Computed values

With r2SCAN0 with 17% exact exchange, we obtain for orthorhombic CuAc2CsSe4 in Cmcm (share: 17) a r2SCAN0 band gap with 17% exact exchange of 2.41 eV.